{"compound": "antipolar Pbca-HfO2 with 6.25% of the host cations replaced by lanthanum and 1.56% of the oxygen sites left vacant to compensate", "system": "fully relaxed, single Hf30La2O63 SQS", "method": "HSE06 on r2SCAN+rVV10 geometries", "remark": "not checked against measurements", "highest occupied electronic level measured from that of the polar Pca2_1 structure, with energies lined up at the anions [eV]": -0.03, "anion-aligned conduction band edge, with the polar Pca21 phase's conduction band edge as zero [eV]": 0.07}
{"compound": "Sc-doped m-Hf0.5Zr0.5O2 (space group P21/c), 6.25 cat.% Sc, with 1.56% compensating and 3.12% uncompensated vacancies on the O sites", "system": "fully relaxed, single Hf15Zr15Sc2O61 SQS", "method": "HSE06 on r2SCAN+rVV10 geometries", "remark": "not checked against measurements", "highest occupied electronic level measured from that of the polar Pca2_1 structure, with energies lined up at the anions [eV]": 0.17, "anion-aligned conduction band edge, with the polar Pca21 phase's conduction band edge as zero [eV]": 0.08}
{"compound": "tetragonal (P42/nmc) ZrO2 with La on 6.25% of the cation sites, Si on 3.12% of the cation sites and compensating vacancies on 1.56% of the O sites", "system": "stress-free, one quasi-random Zr29La2SiO63 cell", "method": "HSE06 on r2SCAN+rVV10 geometries", "remark": "not checked against measurements", "highest occupied electronic level measured from that of the polar Pca2_1 structure, with energies lined up at the anions [eV]": -0.17, "anion-aligned conduction band edge, with the polar Pca21 phase's conduction band edge as zero [eV]": 0.20}
{"compound": "oxygen-deficient antipolar Pbca HfO2 with cation fractions of 12.5% La and 6.25% Ge compensated by vacancies at 3.12% of the oxygen positions", "system": "fully relaxed, single Hf26La4Ge2O62 SQS", "method": "HSE06 on r2SCAN+rVV10 geometries", "remark": "not checked against measurements; the polar phase is strongly distorted", "highest occupied electronic level measured from that of the polar Pca2_1 structure, with energies lined up at the anions [eV]": -0.08, "anion-aligned conduction band edge, with the polar Pca21 phase's conduction band edge as zero [eV]": -0.09}
{"compound": "monoclinic (P21/c) HfO2 with Y on 6.25% and Sc on 6.25% of cation sites and compensating vacancies on 3.12% of O sites", "system": "fully relaxed, single Hf28Y2Sc2O62 SQS", "method": "HSE06 on r2SCAN+rVV10 geometries", "remark": "not checked against measurements", "highest occupied electronic level measured from that of the polar Pca2_1 structure, with energies lined up at the anions [eV]": -0.04, "anion-aligned conduction band edge, with the polar Pca21 phase's conduction band edge as zero [eV]": 0.20}
{"compound": "O-deficient antipolar orthorhombic (Pbca) Hf0.5Zr0.5O2 with 3.12% of the O sites vacant, uncompensated", "system": "fully relaxed, single Hf16Zr16O62 SQS", "method": "HSE06 on r2SCAN+rVV10 geometries", "remark": "not checked against measurements", "highest occupied electronic level measured from that of the polar Pca2_1 structure, with energies lined up at the anions [eV]": -0.03, "anion-aligned conduction band edge, with the polar Pca21 phase's conduction band edge as zero [eV]": 0.04}
{"compound": "monoclinic (P21/c) ZrO2 with Ga on 12.5% of the cation sites and F on 6.25% of the anion sites", "system": "stress-free, one quasi-random Zr28Ga4O60F4 cell", "method": "HSE06 on r2SCAN+rVV10 geometries", "remark": "not checked against measurements", "highest occupied electronic level measured from that of the polar Pca2_1 structure, with energies lined up at the anions [eV]": -0.03, "anion-aligned conduction band edge, with the polar Pca21 phase's conduction band edge as zero [eV]": -0.23}
{"compound": "oxygen-deficient tetragonal HfO2 (P42/nmc), 6.25% of O sites vacant with no charge compensation", "system": "fully relaxed Hf32O60 supercell", "method": "HSE06 on r2SCAN+rVV10 geometries", "remark": "not checked against measurements; the tetragonal cell is distorted, and is tetragonal only on average", "highest occupied electronic level measured from that of the polar Pca2_1 structure, with energies lined up at the anions [eV]": 0.12, "anion-aligned conduction band edge, with the polar Pca21 phase's conduction band edge as zero [eV]": -0.02}
{"compound": "monoclinic P21/c ZrO2 doped with 12.5% Sn on the cation sites", "system": "fully relaxed, single Zr28Sn4O64 SQS", "method": "HSE06 on r2SCAN+rVV10 geometries", "remark": "not checked against measurements", "highest occupied electronic level measured from that of the polar Pca2_1 structure, with energies lined up at the anions [eV]": 0.03, "anion-aligned conduction band edge, with the polar Pca21 phase's conduction band edge as zero [eV]": -0.26}
{"compound": "antipolar orthorhombic (Pbca) ZrO2 with Ce on 12.5% of the cation sites, with the dopants filling adjacent cation planes in turn, normal to the polar phase's a axis", "system": "fully relaxed Zr28Ce4O64 supercell", "method": "HSE06 on r2SCAN+rVV10 geometries", "remark": "not checked against measurements", "highest occupied electronic level measured from that of the polar Pca2_1 structure, with energies lined up at the anions [eV]": -0.09, "anion-aligned conduction band edge, with the polar Pca21 phase's conduction band edge as zero [eV]": -0.03}
{"compound": "antipolar Pbca-Hf0.5Zr0.5O2 with 6.25% of the host cations replaced by aluminum and 6.25% by tantalum", "system": "fully relaxed, single Hf14Zr14Al2Ta2O64 SQS", "method": "HSE06 on r2SCAN+rVV10 geometries", "remark": "not checked against measurements", "highest occupied electronic level measured from that of the polar Pca2_1 structure, with energies lined up at the anions [eV]": -0.06, "anion-aligned conduction band edge, with the polar Pca21 phase's conduction band edge as zero [eV]": -0.15}
{"compound": "Zr-doped Pbcn HfO2 (75 cat.% Zr)", "system": "fully relaxed, single Zr24Hf8O64 SQS", "method": "HSE06 on r2SCAN+rVV10 geometries", "remark": "not checked against measurements", "highest occupied electronic level measured from that of the polar Pca2_1 structure, with energies lined up at the anions [eV]": -0.40, "anion-aligned conduction band edge, with the polar Pca21 phase's conduction band edge as zero [eV]": 0.24}
{"compound": "oxygen-deficient antipolar Pbca ZrO2 with cation fractions of 6.25% Y and 6.25% Sc compensated by vacancies at 3.12% of the oxygen positions", "system": "fully relaxed, single Zr28Y2Sc2O62 SQS", "method": "HSE06 on r2SCAN+rVV10 geometries", "remark": "not checked against measurements; a more distorted form of the stress-free polar phase is lower", "highest occupied electronic level measured from that of the polar Pca2_1 structure, with energies lined up at the anions [eV]": -0.10, "anion-aligned conduction band edge, with the polar Pca21 phase's conduction band edge as zero [eV]": -0.06}
{"compound": "monoclinic P21/c Hf0.5Zr0.5O2 doped with 3.12% Ti on the cation sites", "system": "fully relaxed, single Zr16Hf15TiO64 SQS", "method": "HSE06 on r2SCAN+rVV10 geometries", "remark": "not checked against measurements", "highest occupied electronic level measured from that of the polar Pca2_1 structure, with energies lined up at the anions [eV]": 0.03, "anion-aligned conduction band edge, with the polar Pca21 phase's conduction band edge as zero [eV]": 0.01}
{"compound": "tetragonal P42/nmc ZrO2", "system": "σ = 0", "method": "HSE06 on r2SCAN+rVV10 geometries", "remark": "not checked against measurements", "highest occupied electronic level measured from that of the polar Pca2_1 structure, with energies lined up at the anions [eV]": -0.22, "anion-aligned conduction band edge, with the polar Pca21 phase's conduction band edge as zero [eV]": -0.02}
{"compound": "antipolar o-ZrO2 (Pbca) with Ge substituted at 3.12% of the cation sites", "system": "fully relaxed, single Zr31GeO64 SQS", "method": "HSE06 on r2SCAN+rVV10 geometries", "remark": "not checked against measurements", "highest occupied electronic level measured from that of the polar Pca2_1 structure, with energies lined up at the anions [eV]": 0.04, "anion-aligned conduction band edge, with the polar Pca21 phase's conduction band edge as zero [eV]": -0.39}
{"compound": "tetragonal P42/nmc ZrO2 with Ge substituting 6.25% of the cations", "system": "fully relaxed, single Zr30Ge2O64 SQS", "method": "HSE06 on r2SCAN+rVV10 geometries", "remark": "not checked against measurements", "highest occupied electronic level measured from that of the polar Pca2_1 structure, with energies lined up at the anions [eV]": -0.09, "anion-aligned conduction band edge, with the polar Pca21 phase's conduction band edge as zero [eV]": 0.25}
{"compound": "antipolar Pbca phase of HfO2 with 3.12% cation-site V and 1.56% anion-site N substitution", "system": "fully relaxed, single Hf31VO63N SQS", "method": "HSE06 on r2SCAN+rVV10 geometries", "remark": "not checked against measurements", "highest occupied electronic level measured from that of the polar Pca2_1 structure, with energies lined up at the anions [eV]": -0.07, "anion-aligned conduction band edge, with the polar Pca21 phase's conduction band edge as zero [eV]": 0.07}
{"compound": "tetragonal P42/nmc HfO2", "system": "σ = 0", "method": "HSE06 on r2SCAN+rVV10 geometries", "remark": "not checked against measurements", "highest occupied electronic level measured from that of the polar Pca2_1 structure, with energies lined up at the anions [eV]": -0.17, "anion-aligned conduction band edge, with the polar Pca21 phase's conduction band edge as zero [eV]": 0.04}
{"compound": "Pb-doped, O-deficient tetragonal HfO2 (P42/nmc) with Pb on 6.25% of cation sites and compensating vacancies on 3.12% of O sites", "system": "fully relaxed, single Hf30Pb2O62 SQS", "method": "HSE06 on r2SCAN+rVV10 geometries", "remark": "not checked against measurements; the tetragonal cell is distorted, and is tetragonal only on average", "highest occupied electronic level measured from that of the polar Pca2_1 structure, with energies lined up at the anions [eV]": 0.32, "anion-aligned conduction band edge, with the polar Pca21 phase's conduction band edge as zero [eV]": 1}
{"compound": "Ce-doped Pbcn Hf0.25Zr0.75O2 (3.12 cat.% Ce)", "system": "fully relaxed, single Zr24Hf7CeO64 SQS", "method": "HSE06 on r2SCAN+rVV10 geometries", "remark": "not checked against measurements", "highest occupied electronic level measured from that of the polar Pca2_1 structure, with energies lined up at the anions [eV]": -0.32, "anion-aligned conduction band edge, with the polar Pca21 phase's conduction band edge as zero [eV]": -0.12}
{"compound": "monoclinic (P21/c) HfO2 with Y on 12.5% of the cation sites, Ce on 6.25% of the cation sites and compensating vacancies on 3.12% of the O sites", "system": "stress-free, one quasi-random Hf26Y4Ce2O62 cell", "method": "HSE06 on r2SCAN+rVV10 geometries", "remark": "not checked against measurements; the polar phase is strongly distorted", "highest occupied electronic level measured from that of the polar Pca2_1 structure, with energies lined up at the anions [eV]": -0.08, "anion-aligned conduction band edge, with the polar Pca21 phase's conduction band edge as zero [eV]": 0.13}
{"compound": "monoclinic (P21/c) Hf0.5Zr0.5O2 with La on 3.12% and Al on 3.12% of cation sites and compensating vacancies on 1.56% of O sites", "system": "fully relaxed, single Hf15Zr15LaAlO63 SQS", "method": "HSE06 on r2SCAN+rVV10 geometries", "remark": "not checked against measurements", "highest occupied electronic level measured from that of the polar Pca2_1 structure, with energies lined up at the anions [eV]": 0.05, "anion-aligned conduction band edge, with the polar Pca21 phase's conduction band edge as zero [eV]": -0.05}
{"compound": "Y-doped Pbcn HfO2 (6.25 cat.% Y) with compensating O vacancies on 1.56% of O sites", "system": "fully relaxed, single Hf30Y2O63 SQS", "method": "HSE06 on r2SCAN+rVV10 geometries", "remark": "not checked against measurements", "highest occupied electronic level measured from that of the polar Pca2_1 structure, with energies lined up at the anions [eV]": -0.31, "anion-aligned conduction band edge, with the polar Pca21 phase's conduction band edge as zero [eV]": -0.23}